Relaxed structures from a DFT study of B on C's site at the Si core of the 90° Shockley partial in SiC (F-43m)

They can include metastable forms and reference structures, such as a clean host or a free molecule. Learned potentials proposed many of the starting structures, and made any amorphous part.

The defect in the dipole's cell (BC287Si288, charge -1), relaxed in r2SCAN:
576
Lattice="15.0888 -15.1411 0.0158 16.9147 15.1411 -0.0209 0 0 12.3218" pbc="T T T"
Si 17.457 -12.286 0.011
C 12.054 -10.415 0.01
Si 13.837 -9.779 0.009
C 8.443 -7.88 0.017
C 13.824 -7.885 0.007
Si 15.608 -7.254 0.006
C 15.645 -5.364 0.006
C 20.927 -5.381 0.006
Si 22.7 -4.787 0.022
Si 6.603 -4.689 0.012
Si 17.432 -4.733 0.003
C 22.753 -2.9 0.024
C 27.845 -2.917 0.007
C 6.528 -2.8 0.006
C 12.196 -2.831 0.002
C 17.539 -2.844 0.001
Si 2.875 -2.193 0.011
Si 14.031 -2.193 0.004
C 2.613 -0.307 0.032
C 14.293 -0.312 0.005
Si 0.81 0.321 0.004
Si 6.052 0.366 0.015
C 16.287 2.214 -0.002
C 27.267 2.158 0.005
Si 18.082 2.844 -0.005
Si 29.043 2.83 -0.006
Si 12.848 2.901 -0.002
C 18.157 4.736 0.001
C 23.55 4.684 0.029
C 12.886 4.785 0.005
Si 25.352 5.333 0.005
Si 14.633 5.384 0.003
Si 19.951 5.357 0.005
C 9.338 7.243 -0.003
C 14.644 7.264 0.006
C 19.969 7.256 0.002
Si 11.103 7.848 0.019
Si 16.403 7.891 0
Si 21.757 7.891 0.007
C 11.081 9.715 0.047
C 16.366 9.779 -0.004
C 21.733 9.792 -0.004
Si 12.826 10.353 0.005
Si 18.128 10.411 -0.007
C 18.031 12.3 -0.015
Si 14.47 12.907 -0.018
Si 10.93 0.456 0.139
Si 23.544 2.758 0.065
Si 24.522 -2.324 0.17
C 25.056 -0.5 0.606
Si 8.826 0.501 1.165
C 26.59 -0.494 1.316
C 13.051 -12.936 1.546
Si 14.813 -12.296 1.55
C 14.737 -10.407 1.548
C 20.028 -10.366 1.53
Si 16.506 -9.772 1.547
C 11.131 -7.887 1.547
C 16.491 -7.885 1.545
C 21.775 -7.882 1.537
Si 12.931 -7.255 1.548
Si 18.262 -7.251 1.543
Si 23.547 -7.295 1.55
C 12.968 -5.357 1.549
C 18.292 -5.368 1.543
C 7.551 -5.296 1.548
Si 20.067 -4.753 1.545
Si 9.369 -4.657 1.51
Si 14.772 -4.728 1.546
C 20.15 -2.868 1.539
C 14.88 -2.837 1.548
C 9.412 -2.735 1.453
Si 11.345 -2.159 1.537
Si 16.695 -2.202 1.539
C 22.172 -0.38 1.489
C 16.938 -0.316 1.526
Si 18.76 0.313 1.498
Si 30.173 0.311 1.511
C 3.256 2.229 1.533
C 18.966 2.201 1.529
C 8.424 2.306 1.482
Si 15.433 2.848 1.546
Si 20.796 2.806 1.534
Si 4.981 2.903 1.516
Si 10.193 2.951 1.541
C 15.502 4.739 1.543
C 20.849 4.711 1.543
C 26.244 4.667 1.539
Si 6.699 5.398 1.506
Si 11.984 5.374 1.539
Si 17.276 5.369 1.541
C 17.293 7.261 1.541
C 22.669 7.254 1.549
Si 13.746 7.871 1.546
Si 19.072 7.893 1.541
C 13.714 9.75 1.549
C 19.042 9.789 1.536
Si 15.462 10.394 1.536
Si 20.822 10.434 1.535
C 15.37 12.281 1.524
Si 17.109 12.93 1.523
C 16.885 14.821 1.518
Si 11.132 -9.803 1.552
Si 7.546 -7.227 1.559
C 23.541 -5.444 1.559
Si 25.291 -4.84 1.625
C 3.825 -2.811 1.555
Si 21.924 -2.272 1.553
Si 26.965 -2.33 1.555
Si 5.613 -2.14 1.568
C 5.335 -0.255 1.612
C 11.766 -0.334 1.612
Si 3.482 0.344 1.563
Si 13.494 0.334 1.561
C 13.679 2.219 1.556
Si 26.269 2.728 1.552
C 10.207 4.817 1.555
Si 22.655 5.331 1.568
C 11.988 7.245 1.557
C 25.263 -2.995 1.715
C 24.385 2.108 1.656
Si 23.92 0.233 1.869
C 9.088 -0.28 2.902
Si 8.606 -2.1 3.024
C 29.277 -0.337 3.011
Si 21.341 0.27 3.018
Si 27.401 0.264 2.963
Si 7.571 2.942 3.014
C 7.574 4.802 3.045
C 15.712 -12.927 3.088
Si 17.463 -12.287 3.092
C 12.05 -10.423 3.089
C 17.393 -10.402 3.086
Si 13.834 -9.783 3.087
Si 19.149 -9.761 3.08
C 8.443 -7.883 3.096
C 13.824 -7.89 3.086
C 19.13 -7.887 3.082
Si 15.608 -7.256 3.085
Si 20.895 -7.275 3.079
Si 10.238 -7.23 3.085
C 15.647 -5.367 3.084
C 20.903 -5.416 3.084
C 10.259 -5.305 3.072
Si 22.669 -4.845 3.092
Si 12.085 -4.709 3.091
Si 17.431 -4.734 3.083
Si 6.653 -4.633 3.094
C 22.675 -3.018 3.089
C 27.847 -2.903 3.102
C 12.171 -2.821 3.104
C 17.536 -2.847 3.08
C 6.645 -2.669 3.093
Si 2.867 -2.197 3.088
Si 14.025 -2.19 3.092
Si 19.325 -2.222 3.077
C 2.622 -0.307 3.087
C 14.302 -0.309 3.114
C 19.548 -0.334 3.056
Si 0.822 0.322 3.07
Si 10.867 0.344 3.092
Si 16.105 0.326 3.087
C 11.012 2.233 3.087
C 16.3 2.213 3.084
C 21.661 2.158 3.096
C 27.243 2.163 3.065
C 5.809 2.354 3.073
Si 12.787 2.847 3.071
Si 18.092 2.841 3.076
Si 29.032 2.819 3.06
C 12.845 4.733 3.082
C 18.163 4.737 3.079
C 23.547 4.683 3.129
Si 25.353 5.33 3.087
Si 9.338 5.406 3.076
Si 14.615 5.358 3.08
Si 19.957 5.359 3.083
C 14.629 7.244 3.085
C 9.332 7.261 3.088
C 19.979 7.266 3.08
Si 11.105 7.845 3.101
Si 16.394 7.881 3.08
Si 21.772 7.908 3.085
C 11.089 9.7 3.13
C 16.36 9.77 3.077
C 21.763 9.83 3.076
Si 12.825 10.356 3.094
Si 18.124 10.406 3.073
C 18.025 12.296 3.064
Si 14.464 12.915 3.056
Si 6.015 0.505 3.215
Si 23.533 2.759 3.185
Si 24.356 -2.349 3.267
C 23.845 -0.513 3.731
Si 8.105 0.512 4.252
C 22.306 -0.501 4.404
C 26.733 -0.381 4.548
C 13.036 -12.94 4.622
Si 14.806 -12.302 4.627
C 14.733 -10.412 4.628
C 20.024 -10.362 4.631
Si 11.15 -9.781 4.63
Si 16.503 -9.775 4.626
C 11.141 -7.875 4.624
C 16.488 -7.888 4.625
C 21.774 -7.878 4.621
Si 12.938 -7.251 4.626
Si 18.258 -7.255 4.622
Si 23.544 -7.28 4.639
Si 7.545 -7.229 4.637
C 12.975 -5.359 4.625
C 18.287 -5.375 4.623
C 23.541 -5.424 4.646
C 7.55 -5.3 4.633
Si 20.06 -4.766 4.622
Si 9.367 -4.661 4.624
Si 14.777 -4.73 4.625
C 20.136 -2.892 4.62
C 3.806 -2.831 4.623
C 14.889 -2.843 4.625
C 9.404 -2.737 4.622
Si 21.906 -2.327 4.611
Si 26.959 -2.274 4.632
Si 16.699 -2.204 4.622
Si 5.575 -2.143 4.628
C 16.944 -0.319 4.622
Si 3.417 0.335 4.646
Si 13.438 0.339 4.648
Si 18.744 0.316 4.603
Si 30.152 0.308 4.57
C 3.246 2.229 4.623
C 13.64 2.22 4.623
C 18.956 2.206 4.619
C 8.432 2.322 4.552
Si 15.424 2.844 4.617
Si 20.778 2.82 4.622
Si 26.339 2.807 4.637
Si 4.971 2.91 4.621
Si 10.193 2.898 4.603
C 15.494 4.734 4.621
C 20.842 4.721 4.628
C 26.28 4.712 4.622
C 10.211 4.768 4.611
Si 22.648 5.343 4.649
Si 6.696 5.4 4.592
Si 11.98 5.365 4.624
Si 17.273 5.364 4.619
C 11.985 7.234 4.638
C 17.29 7.256 4.62
C 22.665 7.26 4.631
Si 13.745 7.863 4.626
Si 19.069 7.886 4.62
C 13.715 9.74 4.628
C 19.036 9.78 4.614
Si 15.461 10.394 4.615
Si 20.815 10.423 4.614
C 15.368 12.285 4.602
Si 17.109 12.931 4.601
C 16.887 14.823 4.583
Si 25.299 -4.828 4.684
C 25.277 -2.974 4.74
Si 11.3 -2.156 4.652
C 5.16 -0.282 4.681
C 11.578 -0.275 4.698
C 24.558 2.142 4.741
Si 24.988 0.259 4.954
C 7.822 -0.284 5.965
Si 21.514 0.26 6.049
Si 8.321 -2.135 6.095
C 19.638 -0.338 6.103
C 29.36 -0.34 6.126
Si 27.566 0.263 6.081
C 21.695 2.159 6.138
C 5.866 2.257 6.144
Si 7.583 2.935 6.1
C 7.573 4.793 6.127
Si 9.342 5.386 6.147
C 18.029 12.298 6.146
Si 14.469 12.906 6.143
C 15.703 -12.928 6.17
Si 17.452 -12.285 6.171
C 12.054 -10.416 6.171
C 17.39 -10.398 6.168
Si 13.837 -9.78 6.17
Si 19.144 -9.742 6.162
C 8.444 -7.88 6.178
C 13.825 -7.888 6.168
C 19.133 -7.868 6.163
Si 15.609 -7.255 6.167
Si 20.904 -7.253 6.161
Si 10.243 -7.239 6.165
C 15.647 -5.366 6.166
C 20.925 -5.379 6.166
C 10.274 -5.329 6.152
Si 22.698 -4.783 6.183
Si 6.601 -4.692 6.172
Si 12.094 -4.717 6.163
Si 17.433 -4.734 6.164
C 22.752 -2.897 6.185
C 27.844 -2.918 6.168
C 6.524 -2.803 6.167
C 12.199 -2.829 6.162
C 17.541 -2.845 6.162
Si 2.873 -2.195 6.172
Si 14.036 -2.197 6.164
Si 19.337 -2.22 6.153
C 2.611 -0.309 6.192
C 14.297 -0.316 6.165
Si 0.808 0.321 6.164
Si 16.094 0.323 6.152
Si 6.049 0.362 6.177
C 16.283 2.211 6.159
C 27.267 2.158 6.166
C 11.07 2.346 6.153
Si 18.082 2.842 6.155
Si 23.546 2.758 6.226
Si 29.043 2.829 6.154
Si 12.823 2.895 6.161
C 18.155 4.734 6.162
C 23.551 4.684 6.19
C 12.866 4.763 6.166
Si 25.352 5.333 6.166
Si 14.627 5.374 6.163
Si 19.95 5.355 6.166
C 9.336 7.244 6.158
C 14.635 7.254 6.167
C 19.967 7.254 6.163
Si 11.102 7.848 6.18
Si 16.398 7.886 6.161
Si 21.756 7.89 6.168
C 11.08 9.714 6.208
C 16.362 9.774 6.157
C 21.731 9.79 6.157
Si 12.826 10.352 6.166
Si 18.126 10.409 6.154
Si 24.522 -2.323 6.331
Si 10.916 0.5 6.3
C 25.056 -0.499 6.767
Si 8.813 0.509 7.329
C 26.59 -0.494 7.477
C 9.412 -2.733 7.611
C 8.441 2.322 7.622
C 13.05 -12.936 7.708
Si 14.812 -12.297 7.711
C 14.737 -10.408 7.71
C 20.025 -10.365 7.689
Si 11.132 -9.804 7.713
Si 16.505 -9.772 7.708
C 11.131 -7.888 7.708
C 16.49 -7.885 7.707
C 21.771 -7.878 7.696
Si 12.932 -7.257 7.708
Si 18.261 -7.25 7.705
Si 23.543 -7.29 7.709
Si 7.546 -7.228 7.72
C 12.97 -5.36 7.707
C 18.292 -5.368 7.705
C 23.539 -5.441 7.718
C 7.551 -5.296 7.709
Si 20.066 -4.753 7.707
Si 9.37 -4.658 7.67
Si 14.774 -4.73 7.707
C 20.15 -2.868 7.701
C 3.823 -2.813 7.716
C 14.883 -2.839 7.708
Si 21.924 -2.271 7.715
Si 26.964 -2.33 7.716
Si 11.344 -2.153 7.688
Si 16.698 -2.203 7.7
Si 5.61 -2.142 7.729
C 22.173 -0.38 7.651
C 11.758 -0.305 7.749
C 16.941 -0.318 7.687
Si 3.478 0.343 7.723
Si 13.501 0.327 7.721
Si 18.763 0.312 7.659
Si 30.172 0.311 7.672
C 3.251 2.229 7.691
C 13.65 2.218 7.701
C 18.969 2.2 7.687
Si 26.269 2.728 7.713
Si 15.426 2.847 7.702
Si 20.798 2.806 7.693
Si 4.973 2.904 7.673
Si 10.199 2.944 7.681
C 15.496 4.736 7.703
C 20.849 4.711 7.703
C 26.244 4.667 7.7
C 10.215 4.796 7.696
Si 22.655 5.331 7.728
Si 6.693 5.405 7.666
Si 11.986 5.375 7.708
Si 17.274 5.367 7.702
C 11.987 7.242 7.717
C 17.291 7.259 7.702
C 22.669 7.254 7.71
Si 13.745 7.869 7.709
Si 19.07 7.891 7.701
C 13.713 9.748 7.71
C 19.04 9.787 7.697
Si 15.461 10.393 7.697
Si 20.821 10.432 7.696
C 15.369 12.28 7.685
Si 17.108 12.929 7.684
C 16.885 14.821 7.679
Si 25.29 -4.839 7.786
C 5.329 -0.257 7.772
C 24.385 2.109 7.818
C 25.262 -2.994 7.875
Si 23.92 0.233 8.031
C 9.09 -0.274 9.054
Si 27.401 0.264 9.124
C 15.711 -12.927 9.25
C 12.05 -10.423 9.25
C 17.393 -10.402 9.248
Si 13.834 -9.783 9.249
Si 19.149 -9.761 9.242
C 13.824 -7.89 9.247
C 19.13 -7.887 9.244
Si 15.608 -7.256 9.247
Si 20.895 -7.274 9.241
Si 10.238 -7.23 9.245
C 15.647 -5.367 9.246
C 20.903 -5.415 9.246
C 10.259 -5.305 9.232
Si 12.085 -4.71 9.245
Si 17.432 -4.734 9.245
C 17.536 -2.847 9.242
Si 2.867 -2.197 9.25
Si 19.325 -2.222 9.239
Si 8.605 -2.098 9.183
C 2.62 -0.307 9.248
C 19.548 -0.334 9.218
C 29.277 -0.337 9.172
Si 0.821 0.322 9.231
Si 16.105 0.325 9.246
Si 21.341 0.27 9.18
C 11.01 2.233 9.194
C 16.301 2.213 9.233
C 27.243 2.163 9.226
C 5.806 2.352 9.221
Si 12.786 2.847 9.243
Si 18.092 2.841 9.231
Si 29.032 2.819 9.222
Si 7.562 2.953 9.166
C 12.845 4.732 9.245
C 18.163 4.737 9.238
C 7.572 4.809 9.197
Si 25.353 5.33 9.248
Si 9.338 5.407 9.231
Si 14.615 5.358 9.245
Si 19.958 5.36 9.243
C 14.628 7.244 9.246
C 9.332 7.262 9.237
C 19.979 7.266 9.241
Si 16.394 7.88 9.242
Si 21.772 7.908 9.246
C 16.359 9.77 9.238
C 21.763 9.831 9.236
Si 18.123 10.406 9.235
C 18.025 12.296 9.225
Si 14.464 12.915 9.217
Si 17.462 -12.287 9.253
C 8.443 -7.883 9.257
Si 22.669 -4.845 9.253
Si 6.654 -4.633 9.255
C 22.675 -3.018 9.251
C 27.847 -2.903 9.263
C 12.172 -2.822 9.25
C 6.646 -2.667 9.252
Si 14.026 -2.191 9.25
C 14.301 -0.31 9.271
Si 10.869 0.346 9.256
C 21.661 2.158 9.257
Si 23.534 2.759 9.346
C 23.547 4.683 9.29
Si 11.105 7.845 9.264
C 11.09 9.7 9.29
Si 12.825 10.356 9.256
Si 24.356 -2.348 9.428
Si 6.011 0.503 9.373
C 23.845 -0.513 9.893
Si 8.105 0.522 10.408
C 22.305 -0.501 10.566
C 26.733 -0.38 10.709
Si 30.152 0.308 10.731
C 8.403 2.332 10.685
Si 10.178 2.903 10.739
C 16.887 14.824 10.745
C 13.036 -12.939 10.783
Si 14.807 -12.301 10.789
C 14.733 -10.411 10.79
C 20.027 -10.363 10.791
Si 11.15 -9.78 10.791
Si 16.504 -9.775 10.788
C 11.141 -7.874 10.784
C 16.488 -7.888 10.787
C 21.776 -7.88 10.782
Si 18.259 -7.255 10.784
Si 23.547 -7.285 10.798
Si 7.545 -7.229 10.798
Si 12.937 -7.249 10.786
C 12.974 -5.356 10.783
C 18.287 -5.375 10.785
C 23.543 -5.427 10.805
C 7.55 -5.3 10.794
Si 20.06 -4.767 10.784
Si 25.3 -4.828 10.845
Si 9.367 -4.66 10.784
Si 14.775 -4.728 10.786
C 20.136 -2.892 10.782
C 3.807 -2.83 10.784
C 14.886 -2.841 10.786
C 9.406 -2.737 10.779
Si 21.906 -2.328 10.773
Si 26.959 -2.274 10.793
Si 11.305 -2.164 10.803
Si 16.697 -2.202 10.783
Si 5.577 -2.14 10.79
C 5.159 -0.281 10.842
C 11.589 -0.308 10.837
C 16.94 -0.317 10.783
Si 3.418 0.336 10.807
Si 13.432 0.345 10.809
Si 18.741 0.317 10.764
C 3.249 2.229 10.782
C 13.671 2.219 10.766
C 18.954 2.207 10.778
Si 15.432 2.844 10.772
Si 20.777 2.821 10.782
Si 26.339 2.808 10.799
Si 4.977 2.909 10.78
C 15.5 4.736 10.781
C 20.842 4.722 10.788
C 26.28 4.712 10.783
C 10.203 4.788 10.751
Si 22.648 5.343 10.81
Si 6.701 5.397 10.755
Si 11.978 5.363 10.792
Si 17.275 5.365 10.78
C 11.986 7.237 10.798
C 17.292 7.257 10.781
C 22.666 7.261 10.791
Si 13.746 7.865 10.789
Si 19.07 7.888 10.781
C 13.716 9.742 10.788
C 19.038 9.782 10.774
Si 15.461 10.396 10.777
Si 20.816 10.424 10.775
C 15.369 12.286 10.763
Si 17.11 12.932 10.763
C 25.277 -2.974 10.901
C 24.558 2.142 10.902
Si 24.988 0.259 11.115
C 7.823 -0.279 12.116
Si 21.513 0.261 12.21
Si 27.567 0.263 12.243
C 15.706 -12.927 12.331
C 17.393 -10.398 12.329
Si 19.148 -9.744 12.323
C 19.136 -7.869 12.324
Si 20.907 -7.256 12.323
Si 10.242 -7.238 12.326
C 10.273 -5.329 12.313
Si 12.093 -4.716 12.324
Si 19.336 -2.22 12.314
Si 8.328 -2.127 12.254
C 19.635 -0.337 12.264
C 29.36 -0.34 12.287
Si 16.089 0.327 12.314
C 21.693 2.159 12.299
C 5.868 2.259 12.305
B 11.068 2.334 12.308
Si 7.594 2.927 12.263
C 7.578 4.787 12.289
Si 9.349 5.38 12.308
